compound; space group; case; functional; remark; result
rhombohedral Sn4Sb3; R-3m, no. 166; -; r2SCAN+rVV10; -; bulk modulus 48 GPa
trigonal CaLa2N; P-3m1, no. 164; -; r2SCAN+rVV10; -; "magnetisation 0.088 T; spin polarisation at Fermi level -41 %"
tetragonal W2Ir3Zn; P4/mmm, no. 123; -; r2SCAN; -; bulk modulus 297 GPa
Sc2PtSb; Amm2; 121Sb Mössbauer spectrum; r2SCAN; -; "isomer shift against InSb (Sb) 1.84 mm/s; quadrupole coupling (Sb) 3.64 mm/s; field gradient Vzz (Sb) -8.31 ×10²¹ V/m²; field gradient's asymmetry (Sb) 0.64"
tetragonal LaPdGa3; I-4m2, no. 119; -; r2SCAN; -; "quadrupole coupling size (Pd) 53.0 MHz; highest NQR line (Pd) 15.9 MHz"
monoclinic V6MoGe2; C2/m, no. 12; -; r2SCAN; metallic, and in good metals electrons carry most of the heat; "bulk over shear modulus 2.28; longitudinal sound speed 6.57 km/s; transverse sound speed 3.45 km/s; mean sound speed 3.86 km/s; Debye temperature 481 K; minimum lattice thermal conductivity 1.3 W/(m K)"
orthorhombic Ga2CrNpO8; Cmmm, no. 65; -; r2SCAN; -; electron effective mass 20.00 m_e
tetragonal Mg2Cu; I4/mcm, no. 140; -; r2SCAN; -; "interband ε2 (3 eV) 4.8; interband ε2 (5 eV) 2.1"
cubic BaNiAs; P2_13, no. 198; -; r2SCAN; -; states at the Fermi level 0.45 per eV per atom
C14H12O5; P-1; -; r2SCAN+rVV10; -; "electron mass (at 13° from [011]) 6.3 m_e; electron mass (at 17° from [11−1]) 12 m_e; electron mass (at 18° from [1−11]) 16 m_e"
trigonal MgAuP; P3m1, no. 156; -; r2SCAN; -; "reflectance (450 nm) 31 %; reflectance (550 nm) 26 %; reflectance (633 nm) 27 %; reflectance (650 nm) 27 %"
monoclinic Tl3Mg2US6; C2/m, no. 12; -; HSE06; -; calculated least direct gap 2.37 eV
tetragonal Ba3Tb2O5Cl2; I4/mmm, no. 139; -; r2SCAN; -; "bulk over shear modulus 2.19; longitudinal sound speed 4.44 km/s; transverse sound speed 2.37 km/s; mean sound speed 2.64 km/s; Debye temperature 287 K; minimum lattice thermal conductivity 0.68 W/(m K)"
DyZn; Pm-3m; -; r2SCAN; -; "electrons per atom (filled shells, Dy 5d) 2.6; band centre from the Fermi level (filled shells, Dy 5d) -1.83 eV; electrons per atom (filled shells, Zn 3d) 9.9; band centre from the Fermi level (filled shells, Zn 3d) -7.23 eV"
Ni4InSi; Pmc21; -; r2SCAN; -; "reflectance (450 nm) 45 %; reflectance (550 nm) 53 %; reflectance (633 nm) 58 %; reflectance (650 nm) 59 %"
rhombohedral CaLa3Pd8; R3m, no. 160; -; r2SCAN; -; "reflectance (450 nm) 51 %; reflectance (550 nm) 49 %; reflectance (633 nm) 55 %; reflectance (650 nm) 55 %"